hexagonal Ta2CAs (P6_3/mmc) by PBEsol, quasi-harmonic to first order -> αL (directional mean, 300 K, PBEsol) 5.8 ×10⁻⁶ K⁻¹, DFT-PBEsol average linear TEC in the range 300–1000 K 6.5 ×10⁻⁶ K⁻¹, PBEsol Grüneisen parameter γ at 300 K 1.60, coefficient of linear thermal expansion parallel to the a axis at 300 K calculated with PBEsol 3.8 ×10⁻⁶ K⁻¹, b-axis coefficient of thermal expansion αb at 300 K calculated with PBEsol 3.8 ×10⁻⁶ K⁻¹, CTE ∥ c at 300 K (PBEsol) 9.7 ×10⁻⁶ K⁻¹
HfRu2Si2 (I4/mmm) by DFT-r2SCAN -> crystallographic density Dx 9.47 g cm⁻³, decomposition energy (negative if stable) 81 meV atom⁻¹, cohesion energy 6.44 eV atom⁻¹, total DOS at the Fermi energy 0.29 per eV per atom
trigonal FeInIrO6 (P3) by r²SCAN+U -> theoretical smallest direct band-gap energy Eg,dir 0.42 eV
trigonal Cs2NaCrI6 (P-3m1) by r²SCAN+rVV10 -> largest atomic magnetic moment 3.11 Bohr magnetons, saturation magnetisation μ_0M_s 0.00 T, energy of the lowest non-ferromagnetic order relative to the ferromagnetic state -4 meV per magnetic atom
Y2FeC2 (Pnma) by DFT-r2SCAN -> crystallographic density Dx 5.53 g cm⁻³, decomposition energy (negative if stable) 80 meV atom⁻¹, cohesion energy 5.92 eV atom⁻¹, total DOS at the Fermi energy 0.33 per eV per atom
tetragonal Cs2CdF4 (I4/mmm) by DFT-r2SCAN -> crystallographic density Dx 5.10 g cm⁻³, decomposition energy (negative if stable) -8 meV atom⁻¹, cohesion energy 3.63 eV atom⁻¹
tetragonal LaMn2Al2B (P4/mmm) by DFT-PBE -> compression modulus 109 GPa
Ag2Te (Cmcm) by DFT-PBE -> crystallographic density Dx 6.74 g cm⁻³, decomposition energy (negative if stable) 27 meV atom⁻¹, cohesion energy 2.52 eV atom⁻¹ [expt.: Ag2Te (P21/c): cohesive energy 2.82 eV per atom (heats of formation); Ag2Te (hessite, P21/c): density 8.5 g/cm³]
hexagonal Pt2HfSn (P6_3/mmc) by DFT-r2SCAN -> heat of formation -0.88 eV atom⁻¹
tetragonal Tl2MnPdF6 (P4/mmm), transition: Néel by PBE force theorem -> Weiss constant θ from force-theorem Jij -288 K, magnon bandwidth from the magnetic force theorem 443 meV, spin-wave velocity c from force-theorem calculations 32.6 km/s
monoclinic Ti2TaC2 (C2/m) by DFT-r2SCAN -> heat of formation -0.87 eV atom⁻¹
Li5Pt2H12 (R-3m) by DFT-r2SCAN -> crystallographic density Dx 3.63 g cm⁻³, decomposition energy (negative if stable) 109 meV atom⁻¹, cohesion energy 2.82 eV atom⁻¹, total DOS at the Fermi energy 0.10 per eV per atom
rhombohedral Mg2Ni3O8 (R3m), non-spin-polarized by r²SCAN+U -> cell volume per atom 10.2 A^3/atom
orthorhombic WMnB2 (Amm2) by DFT-r2SCAN -> net spin moment 0.00 μ_B/atom
tetragonal CoCrF6 (I4/m) by r²SCAN+U -> net spin moment 0.12 μ_B/atom
monoclinic Ba2B5O9Cl (C2) by DFT-r2SCAN -> heat of formation -2.85 eV atom⁻¹
tetragonal KCl3 (potassium trichloride) (P4/nmm) by DFT-r2SCAN -> cell volume per atom 34.1 A^3/atom
IrPSe (Pca21) by DFT-r2SCAN -> heat of formation -0.76 eV atom⁻¹
cubic Cs2MnCl6 (Fm-3m) by r²SCAN+rVV10 -> largest atomic magnetic moment 2.91 Bohr magnetons, saturation magnetisation μ_0M_s 0.00 T, energy of the lowest non-ferromagnetic order relative to the ferromagnetic state -2 meV per magnetic atom
trigonal AgPdMoCl6 (P312) by r²SCAN+U+rVV10 -> cell volume per atom 22.8 A^3/atom
Cs2CuFeF6 (I4/mmm) by r²SCAN+U -> largest atomic magnetic moment 4.03 Bohr magnetons, saturation magnetisation μ_0M_s 0.00 T, energy of the lowest non-ferromagnetic order relative to the ferromagnetic state -8.6 meV per magnetic atom
rhombohedral K3Au3As2 (R-3m) by r²SCAN+rVV10 -> cell volume per atom 26.8 A^3/atom
monoclinic Na2H(OH) (P2/m) by DFT-PBE -> shear modulus 6 GPa, Young modulus 16 GPa
UHTe (P4/nmm) by DFT-r2SCAN -> largest atomic magnetic moment 2.33 Bohr magnetons, saturation magnetisation μ_0M_s 0.56 T, magnitude of the spin polarization at the Fermi level 93 %, energy of the lowest non-ferromagnetic order relative to the ferromagnetic state 5 meV per magnetic atom